DFT results

- rhombohedral BH4Na [R-3m]: PBE calculated density 1.12 g/cm^3, cohesive energy per atom 3.06 eV atom⁻¹ [experiment: BH4Na (Fm-3m): density = 1.08 g/cm³]
- hexagonal intermetallic LiBaBi [P63/mmc]: r²SCAN+rVV10 shear elastic modulus 24 GPa, E-modulus 57 GPa
- hexagonal cesium potassium sulfide (CsKS) [P63mc]: PBE heat of formation -1.00 eV atom⁻¹
- tetragonal barium silver oxide (BaAgO2) [P4/mmm]: r²SCAN, harmonic minimum optical phonon frequency at q = 0 (r2SCAN, imaginary given as negative) 97 cm^-1, ω_max(Γ) (r2SCAN, no LO-TO splitting) 484 cm^-1, DFT (r2SCAN) frequency of the lowest-lying period-doubling lattice mode (imaginary taken as negative) 59 cm^-1, r2SCAN most negative phonon frequency (0 if no imaginary modes) 0 cm^-1, upper limit of the r2SCAN phonon spectrum 484 cm^-1, mode-averaged phonon frequency ω_avg from the r2SCAN meta-GGA 204 cm^-1